Calculated properties

Ge4Si3C in Cm, -1.2% biaxial strain in the (001) plane by DFT-PBEsol -> density of electronic states g(E) within roughly 0.2 eV on either side of the Fermi level 0.127 states/eV per atom, elastic strain energy 2.995 meV per atom, average in-plane stress (σ_xx + σ_yy)/2 (tensile > 0) -2.100 GPa
W₃Nb₂ in Fmmm, under biaxial strain of -3% in the (001) plane by DFT-PBEsol -> density of electronic states g(E) within roughly 0.2 eV on either side of the Fermi level 0.490 states/eV per atom, elastic strain energy 42.49 meV per atom, average in-plane stress (σ_xx + σ_yy)/2 (tensile > 0) -14.49 GPa
W₂NbS₆, nanosheet, uniaxial strain of +1.2% parallel to the shortest primitive vector by DFT-PBEsol -> density of electronic states g(E) within roughly 0.2 eV on either side of the Fermi level 0.327 states/eV per atom
HfVS₂Se₂, nanosheet by DFT-PBE -> density of electronic states g(E) within roughly 0.2 eV on either side of the Fermi level 0.452 states/eV per atom, electron spin polarization in an energy window around E_F 80.73 %, largest on-site spin moment 1.265 μB
Ga₂Fe₃Mn₃ in C2/m by DFT-PBEsol -> density of electronic states g(E) within roughly 0.2 eV on either side of the Fermi level 0.916 states/eV per atom, electron spin polarization in an energy window around E_F 2.44 %, largest on-site spin moment 1.896 μB
WTaN₂ in P3m1, under biaxial strain of +1.6% in the (0001) plane by DFT-PBE -> density of electronic states g(E) within roughly 0.2 eV on either side of the Fermi level 0.620 states/eV per atom, elastic strain energy 5.241 meV per atom, average in-plane stress (σ_xx + σ_yy)/2 (tensile > 0) 4.114 GPa
Sn₂AuSb₂ in P3̄m1, under an applied pressure of 2 GPa by r2SCAN+rVV10 -> density of electronic states g(E) within roughly 0.2 eV on either side of the Fermi level 0.481 states/eV per atom
FeB-type TiSi in Pnma, under uniaxial strain of -1.2% in the [010] direction by DFT (LDA) -> density of electronic states g(E) within roughly 0.2 eV on either side of the Fermi level 0.330 states/eV per atom